First-principles data

| Crystal | Space group | Case | Theory | Remark | Result |
|---|---|---|---|---|---|
| tetragonal Au4In2SbP | I4/mmm, tetragonal | - | SCAN+rVV10 | doubtful | N(E) within ~0.2 eV of EF 0.421 states/eV per atom |
| Sr2IrPt3In4 | P-4m2 | at 3 GPa | optB88-vdW | - | N(E) within ~0.2 eV of EF 0.482 states/eV per atom |
| tetragonal Al3Ag4 | I4mm, tetragonal | biaxial ε∥ = +1.2%, (001) plane | DFT-PBEsol | doubtful | N(E) within ~0.2 eV of EF 0.394 states/eV per atom |
| orthorhombic MoW3Nb | Fmm2, orthorhombic | under uniaxial strain of +1% in the [010] direction | DFT-r2SCAN | - | N(E) within ~0.2 eV of EF 0.416 states/eV per atom; σ (uniaxial, tension positive) 2.985 GPa |
| cubic GaZr3 | Pm-3m, cubic | - | DFT (LDA) | - | N(E) within ~0.2 eV of EF 0.673 states/eV per atom; mean Fermi speed 3.905 10⁵ m/s |
| cubic SnTa | F-43m, cubic | - | DFT (LDA) | - | N(E) within ~0.2 eV of EF 1.127 states/eV per atom; mean Fermi speed 2.963 10⁵ m/s |
| trigonal Mn6O | P-31m, trigonal | under uniaxial strain of -0.75% in the [11-20] direction | DFT (LDA) | - | N(E) within ~0.2 eV of EF 1.141 states/eV per atom |
| monoclinic Au3Cu2La2 | C2/m, monoclinic | - | DFT-r2SCAN | - | N(E) within ~0.2 eV of EF 0.564 states/eV per atom |
| monoclinic Pt2Zr3Si4 | C2/m, monoclinic | biaxial ε∥ = -0.75%, (010) plane | DFT-PBEsol | - | N(E) within ~0.2 eV of EF 0.293 states/eV per atom; energy difference ΔE with respect to the unstrained lattice 1.433 meV per atom; avg. in-plane stress (+ = tension) -1.920 GPa |
| hexagonal ZnAu5 | P-62m, hexagonal | - | AM05 | - | N(E) within ~0.2 eV of EF 0.270 states/eV per atom |
| hexagonal SnIn2Pd6Sb | P-6m2, hexagonal | keeping the Ni6In2SnSb lattice | BLYP | - | N(E) within ~0.2 eV of EF 0.358 states/eV per atom |
| orthorhombic PbHf3O | Cmcm, orthorhombic | - | DFT (LDA) | - | N(E) within ~0.2 eV of EF 0.579 states/eV per atom |